[r2SCAN+rVV10] Al2Te2S (#164): ΔEf = -0.64 eV per atom
[r²SCAN] Mg2ThS4 (Pnma): bulk elastic modulus = 74 GPa